According to r2SCAN+DMFT at 600 K with a fixed double counting, paramagnetic, rhombohedral B18HfMnTi7 [R3m] (double counting: fixed, bands: r2scan, kelvin: 600) has an instantaneous local moment by DMFT of 2.57 μB.

According to r2SCAN+DMFT at 600 K with a fixed double counting, paramagnetic, monoclinic CMnMo [P21/c] (double counting: fixed, bands: r2scan, kelvin: 600) has an instantaneous local moment by DMFT of 2.64 μB.